Q: What does r²SCAN+rVV10 give for a surface Hf atom (bonded to 6 O, and to F of the adsorbate; 1.2 Å below the adsorbate-free surface's top heavy atom) beside reacted NF3 (split into N (on O) and 3 × F (on Hf)) on clean (001)-oriented monoclinic HfO₂ surface (adsorbed at a surface density of 0.95 × 10¹⁴ per cm²) (remark: the surface is metastable, as it has a lower form; other products may be lower)?
A: The minimum bond distance r_min(Hf–O) is 1.93 Å, the longest Hf–O bond is 2.48 Å and the Hf–F bond length to the adsorbate is 2.16 Å.